Simulation summary

When the protolytic ligand substitution of YCl3(g) with (CH3)2NNH2(g) that produces Y(CH3N(CH3)NH)Cl2(g) and releases HCl(g) is calculated with collision-limit rate theory on r2SCAN-D4//ωB97X-D3(BJ) (remark: the same calculation in ωB97M-V missed its lab check on rates; no saddle was found, and the real rate may be far lower; the pair may be trapped as a complex), the log10 of an upper limit on the rate constant (cm³ molecule⁻¹ s⁻¹) at 100 °C in the high-pressure limit is -16.4, the log10 of an upper limit on the rate constant (cm³ molecule⁻¹ s⁻¹) at 200 °C in the high-pressure limit is -15.2, the log10 of an upper limit on the rate constant (cm³ molecule⁻¹ s⁻¹) at 300 °C in the high-pressure limit is -14.3 and the log10 of an upper limit on the rate constant (cm³ molecule⁻¹ s⁻¹) at 400 °C in the high-pressure limit is -13.7.
We ran rev-vdW-DF2 on the reaction ZrCpCl3* + SiCl3* → ZrCpCl2* + SiCl4* on Si-terminated ZrSi2(021) (axes c < a < b) (remark: this method puts whole depositions too far uphill) and found that its ΔE of reaction with adsorbates at infinite separation is 0.65 eV.
When silver diffusing by the vacancy mechanism in Nb in Im-3m (replacing niobium, with a niobium-site vacancy as its partner) is calculated with RPBE on r2SCAN geometries (remark: not checked against measurements), the migration energy for three-dimensional diffusion is 0.77 eV, the highest saddle-point energy for solute jumps, relative to the most stable solute–vacancy pair is 0.77 eV and the E_b(solute–vacancy), with E_b > 0 for attraction is 0.19 eV.
We ran DFT (r2SCAN) on tetragonal (P42/nmc) HfO2 with Al on 6.25% of the cation sites and Ta on 6.25% of the cation sites (clamped to the polar phase's (001) plane at 0% biaxial strain, in its own lowest orientation, one quasi-random Hf28Al2Ta2O64 cell) (remark: the same calculation in r2SCAN+rVV10 missed its lab check; the tetragonal cell is distorted, and is tetragonal only on average) and found that its ΔE relative to the polar Pca2_1 film is 25.0 meV per formula unit.